r²SCAN shifted to the HSE06 gap gives CuInTi4Se8 in R3m a refractive index in the long-wavelength limit of 3.50, a high-frequency dielectric constant of 12.3, a n at 589 nm of 3.23, a long-wavelength birefringence of 0.077, a birefringence value (Δn) at λ = 589 nm of 0.368 and an E_onset (direct absorption, α = 1/μm) of 1.16 eV. r²SCAN+rVV10 shifted to the HSE06 gap predicts that C22H18Ag4N4O8 in P-1 has a refractive index in the long-wavelength limit of 1.87, a high-frequency dielectric constant of 3.50, a n at 589 nm of 1.93, a long-wavelength birefringence of 0.308, a birefringence value (Δn) at λ = 589 nm of 0.362 and a ν_d of 17. r²SCAN+rVV10 shifted to the HSE06 gap predicts that C₁₂H₈CuIN₂ in P1̄, triclinic has a refractive index in the long-wavelength limit of 2.00, a high-frequency dielectric constant of 4.01, a n at 589 nm of 2.18, a long-wavelength birefringence of 0.458, a birefringence value (Δn) at λ = 589 nm of 0.513 and an E_onset (direct absorption, α = 1/μm) of 2.31 eV. r²SCAN+rVV10 shifted to the HSE06 gap predicts that PrGdH₂Br₄ in P6̄m2, hexagonal has a refractive index in the long-wavelength limit of 2.02, a high-frequency dielectric constant of 4.09, a n at 589 nm of 2.07, a long-wavelength birefringence of 0.077, a birefringence value (Δn) at λ = 589 nm of 0.088 and a ν_d of 30.